Simulation summary

Compound, Space group, Method, Magnetization M [μB per atom]
CsK2YNb2O8, P-3m1, r²SCAN, 0.00
Y3BiTa2O12, P2/c, PBEsol, 0.00
MgVO2, Fd-3m, r²SCAN, 0.00
Ta3N, P6_322, r²SCAN, 0.00
SrLa5Al5MoO18, P4mm, r²SCAN, 0.00
ZrSi2N4, P-3m1, r²SCAN, 0.00
β-zirconium monosilicide, -, r²SCAN, 0.00
CaCdHf2O6, Pmc2_1, r²SCAN, 0.00
Hf2PtBe3, P63/mmc, PBEsol, 0.00
Sc2NbWC3H, R-3m, r²SCAN, 0.00
TiRhAs, Pnma, r²SCAN, 0.00
Ti6Ga3N2, P6_3/mcm, r²SCAN, 0.00
InGaTeO6, P4_2nm, r2SCAN+rVV10, 0.00
TaRu2Zn, Fm-3m, r²SCAN, 0.00
TaPt2Be, P4/mmm, r²SCAN, 0.00
Hf6PtAlSb, P-6, r²SCAN, 0.00